| Crystal | Symmetry | Case | Theory | Near-Fermi-level density of states (DOS, window half-width ≈ 0.4 eV) [states/eV per atom] |
|---|---|---|---|---|
| diindium selenide | R-3m | - | GGA-PBEsol | 0.340 |
| ZrTaC2 | R-3m | superlattice with 1/1 periodicity | LDA | 0.273 |
| CuAgCd10 | P4/mmm | superlattice with 1/1 periodicity | EV93 | 0.358 |
| Hf2IrPdSi2 | Pmc2_1 | superlattice with 1/1 periodicity | GGA-PBEsol | 0.507 |